DFT results

1. cyclo[CH2CH2CH2CHCH] adsorbed on Si/Ti-terminated C54-TiSi2(131) (axes a < b < c): rev-vdW-DF2 shortest interfacial C–Si bond, adsorbate C to surface Si 1.94 angstrom, shortest interfacial C–Ti bond, adsorbate C to surface Ti 2.59 angstrom, shortest interfacial H–Ti bond, adsorbate H to surface Ti 2.13 angstrom, length of the longest C-C bond within the adsorbed species 1.55 angstrom
2. cyclo[CCHCHCHCHCH] adsorbed on Si-terminated tetragonal MoSi2(112) precovered with 16.9 Si per nm², slab cell with a surface area of 1.24 nm²: rev-vdW-DF2 (remark: the surface itself rearranges; the layer rearranges into a lower form than its reference; the layer has a lower arrangement that the search missed) shortest interfacial C–Si bond, adsorbate C to surface Si 1.89 angstrom, length of the longest C-C bond within the adsorbed species 1.41 angstrom